Within harmonic transition-state theory on r²SCAN+rVV10//rev-vdW-DF2, the elementary step Al(CH₃)₂* + CuI* → Al(CH₃)₂I* + Cu* on Al-terminated θ-CuAl₂(001) (remark: the same calculation in rev-vdW-DF2 missed its lab check on barriers; the surface itself rearranges) is found to have a log10 of the reverse rate constant in s⁻¹ at 300 °C, per site at unit coverages of 4.8.
Within harmonic transition-state theory on rev-vdW-DF2, *Ir(CH₂CHCH₂)₂ + *H → *Ir(CH₂CHCH₂) + *CH₃CHCH₂ on the mixed Al/Ir-terminated IrAl(110) surface (remark: this method missed its lab check on barriers; the path may not begin at the reactant's pose) is found to have a log10 of the reverse rate constant in s⁻¹ at 300 °C, per site at unit coverages of 5.3.